DFT results

crystal	case	theory	result
ZrO2 in the antipolar Pbca structure with a cation-site Ge doping level of 6.25%	Zr30Ge2O64 SQS supercell, one configuration, matched to the polar phase's (001) plane at +1% biaxial strain, own lowest-energy orientation	r2SCAN+rVV10	effective coordination of Ge atoms 5.8; mean bond length of germanium atoms 1.956 Å; effective coordination of Zr atoms 6.7; mean bond length of zirconium atoms 2.156 Å; effective coordination of O atoms 3.3; mean bond length of oxygen atoms 2.137 Å
Ge-substituted Pca2₁ Hf0.5Zr0.5O2, 6.25% of cation sites	(111) film, εxx = εyy = +2%, single SQS cell (Hf15Zr15Ge2O64)	r2SCAN+rVV10	effective coordination of Ge atoms 5.6; mean bond length of germanium atoms 1.922 Å; effective coordination of Hf atoms 6.3; mean bond length of hafnium atoms 2.119 Å; effective coordination of Zr atoms 6.4; mean bond length of zirconium atoms 2.141 Å
antipolar orthorhombic ZrO2 (space group Pbca) with substitutional germanium at 3.12% of cation sites and charge-uncompensated vacancies at 1.56% of O sites	cell and ions relaxed to zero stress, single Zr31GeO63 SQS cell	r2SCAN+rVV10	effective coordination of Ge atoms 3.3; mean bond length of germanium atoms 2.007 Å; effective coordination of Zr atoms 6.7; mean bond length of zirconium atoms 2.146 Å; effective coordination of O atoms 3.4; mean bond length of oxygen atoms 2.142 Å